First-principles data

At the optB86b-vdW on r2SCAN geometries level, germanium diffusing by the vacancy mechanism in zirconium disilicide (Cmcm) (on Si's site, paired with a vacancy of Si, axes c < a < b) (remark: the same calculation in r2SCAN missed its lab check) shows a Q at fixed vacancy concentration of 1.03 eV.